Simulation summary

- Al(N(CH3)2)(EtCp) adsorbed on Al/Ru-terminated RuAl(110): rev-vdW-DF2 (remark: an adsorbate's ring lies on the surface, and has nearly left its metal; some starts fell apart, so it may be short-lived) net Bader charge on the adsorbate 0.07 e, work function change on adsorption (one adsorbate per 1.77 nm²) -0.77 eV, highest harmonic wavenumber of the adsorbate 3084 cm-1
- SiH2I2 adsorbed on Si0.5Ge0.5(100), with OH on each dimer's Si and H on its Ge, on alternate sides of the row, coverage 0.82 per nm², intact: r²SCAN+rVV10 (remark: one random arrangement of the alloy; at best metastable, as a reacted form is lower in r2SCAN+rVV10) net Bader charge on the adsorbate 0.03 e, vacuum level shift on adsorption 0.09 eV
- MoO2(acac)2 adsorbed on Mo(110) precovered with 5.7 CH3 per nm², 1.75 nm² cell, acac: acetylacetonate: rev-vdW-DF2 net Bader charge on the adsorbate -2.63 e, work function change on adsorption -0.09 eV, highest harmonic wavenumber of the adsorbate 3113 cm-1
- CH3 adsorbed on Ir(111) precovered with 7.8 Cl per nm², 1.03 nm² cell: rev-vdW-DF2 (remark: the layer rearranges into a higher form than its reference, and a lower one may exist; the search may have missed a lower arrangement of the layer) net Bader charge on the adsorbate -0.05 e, work function change on adsorption -0.13 eV, highest harmonic wavenumber of the adsorbate 3060 cm-1
- SiH₃SiH₂SiH₂* on Si-terminated NbSi₂(101̄2) precovered by N(CH₃)₂* at 3.9 nm⁻², 1.53 nm² surface supercell: rev-vdW-DF2 (remark: the layer rearranges into a higher form than its reference, and a lower one may exist; an adsorbate has partly split; an adsorbed state may be short-lived) net Bader charge on the adsorbate -0.61 e, work function change on adsorption 0.34 eV, highest harmonic wavenumber of the adsorbate 2158 cm-1
- H₂O* on Si-precovered Ni-terminated δ-Ni₂Si(100) (cell axes ordered b < a < c, 15.3 Si per nm²), 1.05 nm² surface supercell: rev-vdW-DF2 net Bader charge on the adsorbate -0.04 e, work function change on adsorption -0.30 eV, highest harmonic wavenumber of the adsorbate 3580 cm-1
- W(NtBu)2(NMe2)2 adsorbed on a free monolayer of MoS2, with one top S in 16 missing, 0.72 intact molecules per nm²: r²SCAN+rVV10 (remark: the gap nearly closes, so it's sensitive to the cell and method) net Bader charge on the adsorbate 0.04 e, vacuum level shift on adsorption -0.36 eV
- Ni(iPr-dad)2 adsorbed on Al/Ni-terminated NiAl(110) precovered with 21.9 Ni per nm², 1.64 nm² cell, iPr-dad: 1,4-diisopropyl-1,4-diazabutadiene: rev-vdW-DF2 net Bader charge on the adsorbate -0.42 e, work function change on adsorption -1.62 eV, highest harmonic wavenumber of the adsorbate 3108 cm-1